## rhombohedral MgNi2AsO6 [R3], neutral missing Ni atom (site 2 of 2), 40-atom cell
r²SCAN results
density of states within about 0.4 eV of the Fermi level: 0.092 states/eV per atom
spin polarisation near the Fermi level: 99.10 %
net spin moment of the cell: 8 μB
largest spin moment on one atom: 1.552 μB